DFT results

## hexagonal La2O3 [P-3m1], N on O's site next to Y on La's site, charge -1, on the O site with 6 La at 2.73 Å, atom: N with 1 Y at 2.60 Å, 5 La at 2.64 to 2.79 Å and 6 O at 3.10 to 3.23 Å, part of the defect
PBEsol ΔSCF on r²SCAN geometries results
remark: such values missed their lab check
ΔE$_B$(N 1s) relative to N_O (q = -1): -0.09 eV